ZrNi$_{2}$Si$_{2}$ [I4/mmm, tetragonal] (-1.5% biaxial strain in the (110) plane) was studied in PET-OMat-S (machine-learned potential), where its lowest optical-branch frequency at the BZ center (negative for an imaginary mode) equals 155.3 1/cm.

Within HSE06 hybrid DFT, Al$_{3}$BP$_{3}$Sb [P3m1, trigonal] is found to have a lowest optical-branch frequency at the BZ center (negative for an imaginary mode) of 42.52 1/cm.

Within DFT (PBEsol), TiMo$_{2}$Al [F$\bar{4}$3m, cubic] is found to have a lowest optical-branch frequency at the BZ center (negative for an imaginary mode) of 155.2 1/cm, a λ$_{ep}$ of 0.765 and an electron MFP at 300 K of 1.752 nm.

BeHg$_{6}$Se$_{5}$Te$_{2}$ [R3m, rhombohedral] was studied in DFT (PBEsol), where its lowest optical-branch frequency at the BZ center (negative for an imaginary mode) equals 13.94 1/cm.

Within PET-OMAD-S+D3(BJ) (machine-learned potential), BiSbSTe2 [Cm] (-1% uniaxial strain along [010]) is found to have a lowest optical-branch frequency at the BZ center (negative for an imaginary mode) of 33.84 1/cm.

Mg$_{2}$BN$_{2}$Br [C2/c, monoclinic] was studied in DFT (PBEsol), where its lowest optical-branch frequency at the BZ center (negative for an imaginary mode) equals 58.68 1/cm.

Within DFT (PBEsol), lithium hexafluorobismuthate (LiBiF$_{6}$) [P312, trigonal] is found to have a lowest optical-branch frequency at the BZ center (negative for an imaginary mode) of 105.5 1/cm.

Within DFT (PBEsol), Ti$_{4}$N$_{3}$ [Cmmm, orthorhombic] (-2.25% uniaxial strain along [010], other dimensions held) is found to have a lowest optical-branch frequency at the BZ center (negative for an imaginary mode) of 237.2 1/cm.

Within r2SCAN meta-GGA, KCaScF$_{6}$ [P$\bar{6}$, hexagonal] is found to have a lowest optical-branch frequency at the BZ center (negative for an imaginary mode) of 81.82 1/cm, a mean clamped-ion dielectric constant of 2.460, a static refractive index n(0) averaged over directions of 1.569 and a birefringence (n$_{e}$ − n$_{o}$) of 0.034.

Be$_{4}$Se$_{3}$O [P$\bar{4}$3m, cubic] (+2% uniaxial strain along [110], other dimensions held) was studied in N12, where its lowest optical-branch frequency at the BZ center (negative for an imaginary mode) equals 151.1 1/cm, its mean clamped-ion dielectric constant equals 5.857 and its static refractive index n(0) averaged over directions equals 2.420.

MoPt6Zn [P4/mmm] was studied in r2SCAN meta-GGA, where its lowest optical-branch frequency at the BZ center (negative for an imaginary mode) equals 88.26 1/cm.

Within HSE06 hybrid DFT, wadsleyite (magnesium orthosilicate) [Imma, orthorhombic] is found to have a lowest optical-branch frequency at the BZ center (negative for an imaginary mode) of 186.8 1/cm.

kesterite CZGS [I$\bar{4}$, tetragonal] (+3% biaxial strain in the (110) plane, other dimensions held) was studied in HSE06 hybrid DFT, where its lowest optical-branch frequency at the BZ center (negative for an imaginary mode) equals 68.28 1/cm.

Within DFT-LDA, Na3LiSe2 [P-4m2] is found to have a lowest optical-branch frequency at the BZ center (negative for an imaginary mode) of 85.80 1/cm.

In$_{3}$Al$_{2}$GaSb$_{6}$ [P31m, trigonal] (+0.75% biaxial strain in the (0001) plane) was studied in DFT (PBEsol), where its lowest optical-branch frequency at the BZ center (negative for an imaginary mode) equals 33.59 1/cm.

A15 Ti$_{3}$Pt (+1% biaxial strain in the (111) plane) was studied in r2SCAN meta-GGA, where its lowest optical-branch frequency at the BZ center (negative for an imaginary mode) equals 113.8 1/cm.

Within HISS, Sc$_{2}$CoIn [P4/mmm, tetragonal] is found to have a lowest optical-branch frequency at the BZ center (negative for an imaginary mode) of 127.2 1/cm.

Within HSE06 hybrid DFT, BaScGa [P4/nmm, tetragonal] is found to have a lowest optical-branch frequency at the BZ center (negative for an imaginary mode) of 64.59 1/cm.

Ag$_{5}$Pt [Pmmm, orthorhombic] was studied in EAM (force field), where its lowest optical-branch frequency at the BZ center (negative for an imaginary mode) equals 50.26 1/cm.

Within DFT (PBEsol), BaPtBiO$_{6}$ [P312, trigonal] (-1% uniaxial strain along [11-20]) is found to have a lowest optical-branch frequency at the BZ center (negative for an imaginary mode) of 88.48 1/cm.

ScNaSSe [R3m, rhombohedral] was studied in DFT (PBEsol), where its lowest optical-branch frequency at the BZ center (negative for an imaginary mode) equals 91.63 1/cm.

Within DFT (PBEsol), Sr4CoAu [P4/mmm] is found to have a lowest optical-branch frequency at the BZ center (negative for an imaginary mode) of 16.00 1/cm.

Within HSE06 hybrid DFT, VIr$_{2}$Zn [P4/mmm, tetragonal] is found to have a lowest optical-branch frequency at the BZ center (negative for an imaginary mode) of 73.94 1/cm.

Within DFT (PBEsol), In$_{2}$Al$_{2}$PSb$_{2}$As [C2, monoclinic] (on the lattice of Ga2Al2PSb2As) is found to have a lowest optical-branch frequency at the BZ center (negative for an imaginary mode) of 35.27 1/cm.